First-principles data

[r2SCAN+rVV10] NbSbTe [C2/m, no. 12]: largest atomic moment = 0.48 μB, magnetisation = 0.00 T, size of the spin polarisation at Fermi level = 0.00 %
[r2SCAN+rVV10] cubic barium stannate [Pm-3m, no. 221]: energy of formation = -2.6 eV per atom